DFT results

Crystal, Space group, System, Theory, Remark, Result
reaction Al(Me-amd)(C2H5)2* → Al(C2H5)2* + Me-amd* on Al-terminated RuAl(100), -, "Me-amd: N,N'-dimethylacetamidinate", optB88-vdW//rev-vdW-DF2, this method puts whole depositions too far uphill, reaction energy (each species adsorbed separately) 0.12 eV
gas-phase reaction H2O + Si(NH2)(OSiH3)3 → NH3 + Si(OH)(OSiH3)3, -, second reactant: a molecular model of an amino group on oxide; surface modeled: silicon oxynitride, transition-state theory with Eckart tunneling on ωB97M-V//ωB97X-D3(BJ), not checked against measurements, "log10 of the rate constant in cm³ molecule⁻¹ s⁻¹ (100 °C, high-pressure limit) -27.8; log10 of the rate constant in cm³ molecule⁻¹ s⁻¹ (200 °C, high-pressure limit) -25.1; log10 of the rate constant in cm³ molecule⁻¹ s⁻¹ (300 °C, high-pressure limit) -23.3; log10 of the rate constant in cm³ molecule⁻¹ s⁻¹ (400 °C, high-pressure limit) -22.1"
clean Cu(111), -, "reaction C6H4N3* + H2 → benzotriazole + H* at a full inhibitor layer of benzotriazole (bound by benzotriazole → C6H4N3* + ½ H2; 4.7 per nm²), 1.48 nm² surface unit cell", r2SCAN+rVV10, this method missed its lab check on layers' densities and losses, transition-state energy (relative to the separated reactants) 0.51 eV; largest barrier from a minimum on the path itself 0.41 eV; reaction energy (from the separated reactants to the adsorbed products) -0.48 eV
a single Zn adatom on graphene, -, -, r2SCAN+rVV10, -, distance to the nearest C atom (at the easiest hop's saddle) 3.40 Å; height above the clean surface's outermost atom (at the easiest hop's saddle) 3.33 Å; Bader charge (at the easiest hop's saddle) 0.02 e; magnitude of its Hirshfeld spin moment (at the easiest hop's saddle) 0.00 μB
reaction Sc(MeCp)3* → Sc(cyclo[C(CH2)CHCHCHCH])(MeCp)2* + H* on Al/Sc-terminated Al3Sc(111), -, -, optB88-vdW//rev-vdW-DF2, this method puts whole depositions too far uphill; a bond is so stretched that an adsorbate may be little more than its pieces, reaction energy (each species adsorbed separately) -0.29 eV
gas-phase proton-transfer reaction ZrCl4 + H2O2 → Zr(OOH)Cl3 + HCl, -, -, PBE0-D3(BJ)//ωB97X-D3(BJ), the same calculation in ωB97M-V missed its lab check on activation energies; the saddle lies below the separated products, "activation enthalpy at 298 K (from separated reactants, singlet path) -2.1 kJ/mol"
the 180° domain wall on (10-10) in wurtzite Al0.574Sc0.213Y0.213N, -, "the zigzag inversion boundary IDB*, one random arrangement of 216 sites", r2SCAN+rVV10, not checked against measurements, "wall energy 184 mJ/m²; mean barrier for the wall to move one step, held flat 233 mJ/m²"
amorphous oxide with a metal composition of In:Ga:Zn = 1:4:1, -, "In atom (bonded to 6 O at 2.09 to 2.29 Å), defect-free, melt-quenched sample 2", r2SCAN with semicore states, "such values missed their lab check, which had only other elements; a learned potential made the glass", quadrupole coupling C_Q of ¹¹⁵In -192 MHz
ScZn2, P63/mmc, -, rev-vdW-DF2, not checked against measurements, harmonic free energy of formation at 200 °C -0.340 eV/atom; harmonic free energy of formation at 300 °C -0.336 eV/atom; harmonic free energy of formation at 400 °C -0.333 eV/atom
gaseous OMCTS, -, name: octamethylcyclotetrasiloxane, ωB97X-D3(BJ), -, zero-point energy 8.728 eV
perovskite-type BaTiO3, -, "(001) film at +1% biaxial strain, space group Amm2", r2SCAN+rVV10, not checked against measurements, effective coordination number of Ti 5.1; largest displacement of Ti from its ideal site 0.20 Å; largest displacement of O from its ideal site 0.04 Å
TiN(100) (clean surface), -, "reaction [C4H10O3Si]H* + Ru(EtCp)2 → [C4H10O3Si]Ru(EtCp)* + EtCpH (Ru(EtCp)2 = bis(ethylcyclopentadienyl)ruthenium) at a full inhibitor layer of butyltrihydroxysilane (bound by Si(nBu)(OH)3 → SiC4H11O3* + ½ H2; 5.6 per nm²), 10 Pa gas pressure, 1.78 nm² cell", transition-state theory on r2SCAN+rVV10, "not checked against measurements; from a constrained structure, not a true saddle; with estimated vibrations", log10 of the reaction probability per collision (250 °C) -84.1